Simulation summary

## tetragonal erbium copper germanide (ErCu2Ge2) (No. 139), (1 1 6)-oriented surface
DFT (r2SCAN) results
surface energy: 1.22 J/m2

## hexagonal barium strontium niobium oxide (Ba3SrNb2O9) (No. 176)
hybrid DFT (HSE06) results
computed band gap: 5.32 eV